Calculated properties

r2SCAN+rVV10//rev-vdW-DF2 gives RhF adsorbed on Rh(111) already carrying 9.9 AlF adsorbates per square nanometre (lateral cell area: 1.01 nm²) (remark: the same calculation in rev-vdW-DF2 missed its lab check on clean surfaces; the layer rearranges into a higher form than its reference, and a lower one may exist; an adsorbed state may be short-lived; the slab's lower magnetic state isn't used) a formation energy (against Rh(s), HF(g) and H2(g)) of 0.10 eV and a change in adsorption energy from the clean surface (positive if weaker) of -0.92 eV.